cubic Li<sub>2</sub>AgIn (space group F-43m, cubic) | MACE-MPA-0 (machine-learned potential) (remark: without LO-TO splitting) | highest phonon wavenumber at q = 0 (without LO–TO splitting): 326 cm^-1
trigonal AuCu<sub>2</sub>Bi<sub>3</sub> (space group P-3m1, trigonal) | PET-OMat-S (machine-learned potential) (remark: without LO-TO splitting) | highest phonon wavenumber at q = 0 (without LO–TO splitting): 195 cm^-1
Mo6AgPt (space group Pm-3) | PET-OMAD-S (machine-learned potential) (remark: without LO-TO splitting) | highest phonon wavenumber at q = 0 (without LO–TO splitting): 231 cm^-1
Ba3AlPO7 (space group P63mc) | SevenNet-0 (machine-learned potential) | mean atomic volume: 18.4 Å³ per atom
orthorhombic ordered Ba<sub>0.5</sub>Sr<sub>0.5</sub>ZrO<sub>3</sub> (space group Pmm2, orthorhombic) | DFT (PBEsol) | mean atomic volume: 14.4 Å³ per atom
cubic MoV<sub>2</sub> (space group Fd-3m, cubic) | PET-OMAD-S (machine-learned potential) (remark: without LO-TO splitting) | highest phonon wavenumber at q = 0 (without LO–TO splitting): 444 cm^-1
AgF (space group Pm-3m), -2% biaxial strain in the (001) plane | SCAN | elastic strain energy: 4.370 meV/atom | average in-plane stress (σ<sub>xx</sub> + σ<sub>yy</sub>)/2 (tensile > 0): -2.187 GPa
tetragonal Sr<sub>2</sub>ZrPbO<sub>6</sub> (space group P4/mmm, tetragonal), at the lattice parameters of Sr<sub>2</sub>TiPbO<sub>6</sub> | DFT (PBEsol) | calculated bandgap: 1.22 eV
cubic ScCuCdAl (space group F-43m, cubic) | DFT (PBEsol) | mean atomic volume: 16.8 Å³ per atom
hexagonal Ti3ReS4Se4 (space group No. 187) | PBE+D3(BJ) | DOS near E<sub>F</sub> (about ±0.4 eV): 0.445 states/eV per atom
Ni5AuZn6 (space group Pmmm), +2% biaxial strain in the (100) plane | DFT (PBE) | mean atomic volume: 12.9 Å³ per atom
monoclinic Rb<sub>2</sub>CoF<sub>5</sub> (space group C2/m, monoclinic) | PBE+U | mean atomic volume: 17.3 Å³ per atom
cubic Mg<sub>3</sub>Sb<sub>2</sub> (magnesium antimonide) (space group Pn-3m, cubic) | HSE06@PBE | calculated lowest direct band-gap energy E<sub>dir</sub>: 0.947 eV
AlGaSb2 (space group P3m1) | PET-OMAD-S (machine-learned potential) | mean atomic volume: 28.8 Å³ per atom
monoclinic Al<sub>2</sub>S<sub>3</sub> (aluminum sulfide) (space group Cc, monoclinic) | DFT (PBEsol) | direction-averaged hole mass m<sub>h</sub> (harmonic mean): 1.387 m0
orthorhombic ordered AlSb<sub>0.75</sub>As<sub>0.25</sub> (space group Amm2, orthorhombic) | PET-OMAD-S (machine-learned potential) | mean atomic volume: 27.5 Å³ per atom
tetragonal LuY<sub>2</sub>O<sub>4</sub>Cl (space group P4/mmm, tetragonal), under an applied pressure of 9 GPa | DFT (PBE) | mean atomic volume: 14.8 Å³ per atom
rhombohedral Y<sub>3</sub>Sc<sub>2</sub>Al<sub>2</sub>N<sub>7</sub> (space group R3m, rhombohedral), -0.5% (0001) biaxial strain | PET-OMat-S (machine-learned potential) | elastic strain energy: 0.797 meV/atom | average in-plane stress (σ<sub>xx</sub> + σ<sub>yy</sub>)/2 (tensile > 0): -2.135 GPa
rhombohedral Mg<sub>4</sub>Zn<sub>3</sub>O<sub>7</sub> (space group R-3m, rhombohedral), +2.4% (0001) biaxial strain | DFT (PBE) | electron band mass: 0.31 m0
SnBiSbTe<sub>4</sub>, 2D form, -1.5% in-plane biaxial strain | DFT (PBEsol) | lowest optical phonon frequency at Γ (imaginary shown as negative): 30.55 cm^-1
trigonal ordered MoS<sub>1.5</sub>Se<sub>0.5</sub> (space group P3m1, trigonal), +3% strain applied along the [1-100] axis | PBE+D3(BJ) | avg. transverse strain ε<sub>T</sub>: -0.526 %
SnSiO4 (space group C2), -1.2% biaxial strain in the (010) plane | mBJ | electron band mass: 0.90 m0
Cd4Zn2SeS5 (space group P3m1) | MACE-MPA-0+D3(BJ) (machine-learned potential) | heat of formation: -0.69 eV per atom
rhombohedral Al<sub>2</sub>NP (space group R3m, rhombohedral), +1.6% strain applied along the [1-100] axis | PET-OMat-S (machine-learned potential) | elastic strain energy: 1.812 meV/atom | uniaxial stress (tension positive): 2.316 GPa